DFT results

Q: What does Boltzmann equation in r2SCAN, with Sn's mass set to 72.6 give for IrSn2O6 (space group No. 136) (temperature: 300, mass of: Sn, mass: 72.6)?
A: The mean phonon Γ/ω at 300 K (r2SCAN BTE, atomic mass of one species altered) is 0.73 %, the relative coherence contribution to the lattice thermal conductivity at 300 K (BTE, r2SCAN, one element's mass changed) is 1.30 %, the relative weight of four-phonon processes in the scattering of heat-conducting phonons at 300 K after changing the mass of one atomic species (r2SCAN Boltzmann transport) is 3.2 % and the mean free path Λ50 at which the normalized cumulative κ_lat reaches 0.5 (r²SCAN BTE, one element's mass modified, T = 300 K) is 107.2 nm.

Q: What does Boltzmann equation in r2SCAN, with Rb's mass set to 39.1 give for MgRb2GeO4 (space group No. 29) (temperature: 300, mass of: Rb, mass: 39.1)?
A: The mean phonon Γ/ω at 300 K (r2SCAN BTE, atomic mass of one species altered) is 9.31 %.

Q: What does Boltzmann equation in r2SCAN+rVV10, with Ge's mass set to 28 give for TiRu2Ge (space group No. 225) (temperature: 300, mass of: Ge, mass: 28.0)?
A: The mean phonon Γ/ω at 300 K (r2SCAN BTE, atomic mass of one species altered) is 0.41 %, the relative coherence contribution to the lattice thermal conductivity at 300 K (BTE, r2SCAN, one element's mass changed) is 0.61 %, the relative weight of four-phonon processes in the scattering of heat-conducting phonons at 300 K after changing the mass of one atomic species (r2SCAN Boltzmann transport) is 3.6 % and the mean free path Λ50 at which the normalized cumulative κ_lat reaches 0.5 (r²SCAN BTE, one element's mass modified, T = 300 K) is 31.9 nm.

Q: What does Boltzmann equation in r2SCAN, with Si's mass set to 72.6 give for Ac2Si2O7 (space group No. 14) (temperature: 300, mass of: Si, mass: 72.6)?
A: The mean phonon Γ/ω at 300 K (r2SCAN BTE, atomic mass of one species altered) is 1.73 %, the relative coherence contribution to the lattice thermal conductivity at 300 K (BTE, r2SCAN, one element's mass changed) is 9.17 %, the relative weight of four-phonon processes in the scattering of heat-conducting phonons at 300 K after changing the mass of one atomic species (r2SCAN Boltzmann transport) is 4.9 % and the mean free path Λ50 at which the normalized cumulative κ_lat reaches 0.5 (r²SCAN BTE, one element's mass modified, T = 300 K) is 38.4 nm.

Task: estimate the Boltzmann equation in r2SCAN, with Mg's mass set to 54.9 result for Mg2MnC3N6 (space group No. 164) (temperature: 300, mass of: Mg, mass: 54.9).
Answer: mean phonon Γ/ω at 300 K (r2SCAN BTE, atomic mass of one species altered) 1.80 %, relative coherence contribution to the lattice thermal conductivity at 300 K (BTE, r2SCAN, one element's mass changed) 5.00 %, relative weight of four-phonon processes in the scattering of heat-conducting phonons at 300 K after changing the mass of one atomic species (r2SCAN Boltzmann transport) 18.0 % and mean free path Λ50 at which the normalized cumulative κ_lat reaches 0.5 (r²SCAN BTE, one element's mass modified, T = 300 K) 21.1 nm

Q: What does Boltzmann equation in r2SCAN, with H's mass set to 16 give for K2Ge2S5·H2O (space group No. 1) (temperature: 300, mass of: H, mass: 16.0)?
A: The mean phonon Γ/ω at 300 K (r2SCAN BTE, atomic mass of one species altered) is 17.99 %.

Task: estimate the Boltzmann equation in r2SCAN, with Co's mass set to 65.4 result for CoBe3S4 (space group No. 215) (temperature: 300, mass of: Co, mass: 65.4).
Answer: mean phonon Γ/ω at 300 K (r2SCAN BTE, atomic mass of one species altered) 0.39 %, relative coherence contribution to the lattice thermal conductivity at 300 K (BTE, r2SCAN, one element's mass changed) 0.47 %, relative weight of four-phonon processes in the scattering of heat-conducting phonons at 300 K after changing the mass of one atomic species (r2SCAN Boltzmann transport) 5.3 % and mean free path Λ50 at which the normalized cumulative κ_lat reaches 0.5 (r²SCAN BTE, one element's mass modified, T = 300 K) 193.5 nm

Q: What does Boltzmann equation in r2SCAN, with Bi's mass set to 27 give for BiSb7O19 (space group Pc) (temperature: 300, mass of: Bi, mass: 27.0)?
A: The mean phonon Γ/ω at 300 K (r2SCAN BTE, atomic mass of one species altered) is 1.63 %, the relative coherence contribution to the lattice thermal conductivity at 300 K (BTE, r2SCAN, one element's mass changed) is 11.99 %, the relative weight of four-phonon processes in the scattering of heat-conducting phonons at 300 K after changing the mass of one atomic species (r2SCAN Boltzmann transport) is 11.5 % and the mean free path Λ50 at which the normalized cumulative κ_lat reaches 0.5 (r²SCAN BTE, one element's mass modified, T = 300 K) is 29.7 nm.